Simulation summary

Q: What does DFT-r2SCAN give for CrS₆Ta₂ (space group P3̄1m)?
A: The modulus of rigidity (G) is 56 GPa and the Young's modulus E is 136 GPa.

Task: estimate the DFT-r2SCAN result for H₈K₂Mg₃ (space group C2/m) (remark: the crystal is unstable).
Answer: energy cost of H₂ loss 0.35 eV per molecule

Q: What does DFT-r2SCAN give for a (010) slab of Sn₂Ti (space group Fddd)?
A: The E_vac − EF is 4.02 eV.

Q: What does DFT-HSE06 give for LiAlGeS4 (space group I-4)?
A: The calculated Eg is 3.77 eV.

Task: estimate the DFT-r2SCAN result for quaternary Heusler CoFeGeMn.
Answer: modulus of rigidity (G) 97 GPa and Young's modulus E 251 GPa

Task: estimate the DFT-r2SCAN result for MgSe₄Y₂ (space group Fd3̄m).
Answer: net magnetic moment μ 0.00 μ_B/atom

Q: What does r²SCAN+U give for a (010) slab of DyNaO₆Ti₂ (space group Pmn2₁) (remark: 4f levels left out)?
A: The ionization potential is 6.92 eV.

Q: What does r²SCAN+rVV10 give for BrCuGd (space group P3̄m1)?
A: The crystal density is 6.66 g/cm^3, the ΔE vs. competing phases is 25 meV atom⁻¹, the cohesive energy of the solid is 4.35 eV atom⁻¹ and the electronic DOS g(EF) is 0.56 per eV per atom.

As measured, LiI (cubic, Fm-3m) has a formation enthalpy of -271 kJ/mol.
Task: estimate the DFT-r2SCAN result for LiI (space group P63mc).
Answer: formation enthalpy -1.39 eV atom⁻¹

Q: What does r²SCAN+rVV10 give for a (110) slab of GeIn₂Te (space group I4̄2d)?
A: The surface energy per unit area is 0.56 J m⁻².

Task: estimate the DFT-r2SCAN result for CaO₆Sc₄ (space group Cmcm).
Answer: B0 162 GPa

Q: What does AFQMC on cohesion (against r²SCAN) give for ringwoodite (Mg₂O₄Si)?
A: The AFQMC correction to the cohesive energy is 0.00 eV atom⁻¹.

Q: What does DFT-r2SCAN give for the (001) surface of V8MoCr2 (space group C2/m)?
A: The E_vac − EF is 3.70 eV.

Q: What does DFT-HSE06 give for AlCr₃Mn₂Se₈ (space group R3̄m)?
A: The calculated Eg is 1.15 eV.

Q: What does DFT-r2SCAN give for YCrN2 (space group Pnma)?
A: The average volume per atom is 11.5 Å³/atom.

Task: estimate the DFT-r2SCAN result for Co₈HfMnTi₂ (space group R3m).
Answer: crystal density 8.76 g/cm^3, ΔE vs. competing phases 41 meV atom⁻¹, cohesive energy of the solid 4.97 eV atom⁻¹ and electronic DOS g(EF) 0.79 per eV per atom